Computed values

formula, system, theory, remark, log10 of the uptake rate on Mo(110) over that on bare HfO2 (550 °C)
bare Mo(110) versus bare amorphous HfO2, "initial uptake of MoCl5 after the inhibitor aniline (100 Pa; a full layer wherever it stays), precursor at 10 Pa", transition-state theory on optB88-vdW//r2SCAN+rVV10 (no better than guessing on published processes), "r2SCAN+rVV10 missed its lab check on sticking probabilities; first steps on ideal surfaces, not a film's selectivity; one patch of a glass that a learned potential made; this approach missed its lab check on selectivity; uptake on bare HfO2 may be too high", -2.0